Task: estimate the HISS result for CaPb4Se3S2 (Cm) (remark: doubtful: it includes the strain energy of another functional's geometry).
Answer: energy of mixing ΔE_mix (reference states: CaPb4S5 and CaPb4Se5, both in space group I4/m) 6.283 meV atom⁻¹